Calculated properties

1. Zr3S3Se2Te in Cm, free-standing 2D crystal, 2 layers: r2SCAN+D3(BJ) calculated E_gap 0.26 eV
2. BaNi2Ga2 in I4/mmm: MS0 calculated E_gap 0.00 eV
3. K2PuCl6 in C2/m: HSE06 calculated E_gap 3.21 eV
4. half-Heusler TiNiGe, (110)-oriented surface, 7.9 Å film: HSE06 calculated E_gap 0.41 eV